compound  space group  system  theory  remark  result  measured
t-hafnium oxide  -  gadolinium-on-hafnium substitution, 1 of 8 replaced  PBEsol  -  calculated widest DOS gap near the Fermi level EF 3.290 eV; calculated energy gap between occupied and unoccupied states 0.000 eV  undoped HfO2 (phase not stated): band gap = 5.8 eV (approximate value)
hR24-tungsten triboride  R-3m, rhombohedral  phosphorus-on-boron substitution, 1 of 24 replaced  PBEsol  -  density of electronic states g(E) within roughly 0.4 eV on either side of the Fermi level 0.159 states/eV per atom  -
La2CoPtGe4  Amm2  (010) surface, 8.6 Å film  SevenNet-0 (machine-learned potential)  -  E_surf 0.9 J/m^2  -
Ni2Pt2W  C2/m, monoclinic  (100) surface plane, 9.0 Å thin film  HSEsol  doubtful: it includes the strain energy of another functional's geometry  E_surf 3.4 J/m^2  -
Ga3Ti7Hf3Sb3  P-62m, hexagonal  arsenic-on-antimony substitution, 1 of 6 replaced  WC  -  density of electronic states g(E) within roughly 0.4 eV on either side of the Fermi level 0.760 states/eV per atom  -
Be6Hg2MgZn3Te12  Cm  -  HSE06  -  average distance d_avg from Zn to the 4 nearest atoms 2.630 angstrom; average distance d_avg from Mg to the 4 nearest atoms 2.718 angstrom  -
Ni2PtCo3  I41/amd, tetragonal  -  EAM (force field)  -  bulk modulus B 189 GPa  -
Y2In4O9  Cm  -  r2SCAN+rVV10  doubtful: it includes the strain energy of another functional's geometry  enthalpy of formation -2.6 eV/atom  -
γ-CuMoO4  P-1  N substituting for O (site 6 of 12), 1 in 24  SOGGA  doubtful: it includes the strain energy of another functional's geometry  substitution energy E_sub 3.9 eV  -
Zn5Ag4  I4/mmm, tetragonal  gold-on-zinc substitution (next to 4 Ag and 8 Zn), 1 of 15 replaced  HSE12s  doubtful  density of electronic states g(E) within roughly 0.4 eV on either side of the Fermi level 0.226 states/eV per atom  -
CdK2SbH  P21/m, monoclinic  (100) surface plane, 7.1 Å thin film  PET-OMat-S (machine-learned potential)  -  E_surf 0.1 J/m^2  -
Ca4O3F2  C2/m, monoclinic  -  r2SCAN  -  effective mass of electrons 0.56 mₑ  -
SnNiPdZr  F-43m, cubic  tantalum-on-zirconium substitution, 1 of 8 replaced  PBEsol  -  substitution energy E_sub 1.4 eV  -
Ga2ZnAu2La  P-3m1, trigonal  (11-20) surface plane, 8.8 Å thin film  r2SCAN+D3(BJ)-ATM  -  electron work function 4.0 eV  -
ScGeO  P4/nmm, tetragonal  -  r2SCAN  -  enthalpy of formation -2.3 eV/atom  -
AgEuSeF  P4/nmm, tetragonal  (101) surface plane, 11.1 Å thin film  PBEsol  -  E_surf 0.7 J/m^2  -
PuRu2Si2  I4/mmm  (100) surface, 4.1 Å film  LDA  -  net magnetization 1.0 μ_B/atom  -
Rh3Ta  R-3m, rhombohedral  -  MACE-MPA-0 (machine-learned potential)  -  shear modulus (VRH average) 151.0 GPa; Hill Young's modulus EH 384.7 GPa; c11 442.1 GPa; c12 203.2 GPa; c44 176.7 GPa; νH 0.273  -
V2CrMo3Mn6  I4mm  -  PBEsol  -  enthalpy of formation 0.0 eV/atom  -
MoHfO4  Cmmm, orthorhombic  -  HSE12s  -  maximum local spin moment 1.748 Bohr magnetons  -
MnNb2Si2  P4/mbm, tetragonal  (100) surface plane, 9.5 Å thin film  MACE-MPA-0 (machine-learned potential)  not the ground state  E_surf 2.1 J/m^2  -
Nb4W5  I4/mmm  (100) surface, 9.6 Å film  PBEsol  doubtful  density of electronic states g(E) within roughly 0.2 eV on either side of the Fermi level 0.999 states/eV per atom  -
In3NiLa3Ge2  P-62m, hexagonal  (10-10) surface plane, 19.4 Å thin film  r2SCAN  -  electron work function 2.9 eV  -
rhombohedral TaBiBa2O6  -  silver-on-bismuth substitution, 1 of 4 replaced  r2SCAN  -  substitution energy E_sub 3.1 eV  -